Q: What does r2SCAN+rVV10//rev-vdW-DF2 give for CH3CCH adsorbed on Ni-terminated δ-Ni2Si(100) (axes b < a < c) (remark: the same calculation in rev-vdW-DF2 missed its lab check)?
A: The energy of adsorption (negative = exothermic) is -2.25 eV and the formation energy referenced to gas-phase CH4 and H2 is 3.06 eV.